Ca3Ni4Ga4 [I-43m], temperature: 1400 / PET-MAD, by classical dynamics / mean linear thermal expansion coefficient from 300 to 1400 K by molecular dynamics with a universal interatomic potential 15.9 10⁻⁶/K